Relaxed structures from a DFT study of Na on Mg's site next to interstitial H in MgO (Fm-3m)

They can include metastable forms, forms that only their symmetry keeps from distorting, and reference structures, such as a clean host or a free molecule. Many lattices were held, and may come from another functional. Learned potentials proposed many of the starting structures, and made any amorphous part.

A supercell with the defect (1 H, 79 Mg, 1 Na and 80 O atoms, charge -1, net moment 1 μB), relaxed in HSE06:
161
Lattice="4.2038 8.4076 -8.4076 8.4076 8.4076 4.2038 8.4076 -8.4076 4.2038" pbc="T T T"
Mg 4.204 6.304 -6.302
O 6.309 6.306 -6.301
Mg 6.298 8.405 -6.307
O 8.408 2.118 -4.191
Mg 10.506 2.1 -4.208
O 2.102 4.202 -4.203
Mg 4.207 4.199 -4.202
O 6.31 4.206 -4.202
Mg 8.408 4.204 -4.199
O 10.508 4.206 -4.206
O 4.207 6.307 -4.205
Mg 6.31 6.306 -4.202
O 8.412 6.306 -4.207
Mg 10.51 6.306 -4.208
O 6.306 8.405 -4.206
Mg 8.407 8.407 -4.2
O 10.509 8.405 -4.206
O 8.407 10.495 -4.192
Mg 10.516 10.499 -4.198
Mg 12.622 12.604 -4.197
O 12.625 14.713 -4.189
O 10.578 12.543 -4.136
O 8.406 0.022 -2.078
Mg 10.502 0 -2.101
O 12.606 -0.003 -2.101
O 2.103 2.105 -2.104
Mg 4.205 2.101 -2.103
O 6.306 2.103 -2.101
Mg 8.406 2.103 -2.1
O 10.509 2.101 -2.102
Mg 12.609 2.101 -2.105
O 14.691 2.077 -2.104
O 4.205 4.192 -2.117
Mg 6.304 4.207 -2.1
O 8.411 4.204 -2.101
Mg 10.509 4.2 -2.103
O 12.596 4.191 -2.105
Mg 14.718 4.218 -2.11
O 6.322 6.306 -2.117
Mg 8.41 6.306 -2.101
O 10.51 6.305 -2.108
Mg 12.595 6.306 -2.106
O 14.588 6.308 -2.107
O 8.409 8.407 -2.103
Mg 10.51 8.409 -2.099
O 12.598 8.418 -2.103
Mg 14.725 8.396 -2.102
Mg 8.407 10.507 -2.099
O 10.51 10.498 -2.087
Mg 12.614 10.506 -2.101
O 14.703 10.525 -2.101
Mg 10.514 12.605 -2.091
O 12.624 12.611 -2.086
Mg 14.712 12.611 -2.098
H 17.833 5.287 -1.086
Mg 6.299 -2.101 0.001
O 8.403 -2.102 0.003
Mg 10.509 -2.101 0
O 2.103 -0.004 0
Mg 4.203 -0.003 -0.007
O 6.304 -0.002 0.003
Mg 8.407 0.007 0.003
O 10.509 0.002 0
Mg 12.61 0.004 -0.002
Mg 2.104 2.104 0.001
O 4.203 2.078 -0.022
Mg 6.301 2.101 -0.001
O 8.409 2.106 0.003
Mg 10.51 2.103 0
O 12.609 2.104 -0.002
Mg 14.712 2.101 -0.006
Mg 4.198 4.218 0.004
O 6.31 4.201 -0.004
Mg 8.41 4.209 0.001
O 10.511 4.202 -0.001
Mg 12.612 4.207 -0.006
O 14.709 4.201 0.002
Mg 16.798 4.196 0.007
Mg 6.292 6.312 0.005
O 8.433 6.306 -0.021
Mg 10.512 6.306 -0.003
O 12.596 6.305 0.011
Mg 14.718 6.312 -0.016
Mg 18.924 6.323 0.008
Mg 8.406 8.404 0.004
O 10.511 8.407 0.002
Mg 12.612 8.406 -0.005
O 14.701 8.42 0.002
Mg 16.808 8.403 -0.014
O 18.92 8.411 0.003
Mg 10.51 10.506 0.002
O 12.611 10.508 0.002
Mg 14.715 10.509 -0.002
O 16.763 6.357 0.154
O 4.152 4.049 2.049
O 4.204 -4.198 2.102
Mg 6.309 -4.204 2.101
O 8.406 -4.203 2.097
Mg 10.512 -4.201 2.1
Mg 4.203 -2.102 2.102
O 6.302 -2.102 2.097
Mg 8.41 -2.102 2.1
O 10.497 -2.101 2.084
Mg 12.612 -2.1 2.083
O 4.203 -0.008 2.102
Mg 6.31 -0.001 2.101
O 8.41 -0.001 2.099
Mg 10.515 -0.004 2.102
O 12.612 0.015 2.084
Mg 14.711 0 2.101
Mg 4.197 2.072 2.095
O 6.318 2.087 2.101
Mg 8.412 2.099 2.105
O 10.512 2.1 2.1
Mg 12.613 2.102 2.1
O 14.713 2.105 2.098
Mg 6.314 4.195 2.084
O 8.422 4.191 2.103
Mg 10.512 4.199 2.101
O 12.608 4.204 2.099
Mg 14.712 4.209 2.102
O 16.813 4.192 2.115
Mg 8.437 6.312 2.097
O 10.513 6.304 2.105
Mg 12.61 6.306 2.099
O 14.689 6.306 2.125
Mg 16.807 6.312 2.131
O 18.927 6.306 2.117
O 6.461 6.357 2.05
O 8.431 8.429 2.102
Mg 10.513 8.414 2.101
O 12.609 8.405 2.099
Mg 14.716 8.405 2.099
O 12.611 -2.099 4.077
O 8.405 -6.305 4.202
Mg 8.407 -4.201 4.203
O 10.497 -4.206 4.189
O 8.392 -2.102 4.186
Mg 10.522 -2.103 4.212
Mg 8.414 -0.005 4.207
O 10.511 0 4.199
Mg 12.613 -0.011 4.213
O 14.716 0.013 4.19
O 8.422 2.087 4.205
Mg 10.516 2.096 4.208
O 12.611 2.119 4.189
Mg 14.71 2.102 4.203
O 16.815 2.101 4.204
O 10.512 4.205 4.205
Mg 12.61 4.204 4.2
O 14.711 4.205 4.205
Mg 16.814 4.199 4.205
Mg 10.509 6.305 4.208
O 12.605 6.305 4.208
Mg 8.408 8.409 4.198
Na 12.568 -2.058 6.261
Mg 14.699 -0.004 6.299
O 12.61 0.126 6.302
Mg 12.611 2.119 6.304
O 14.725 2.118 6.304
Mg 16.816 2.102 6.305
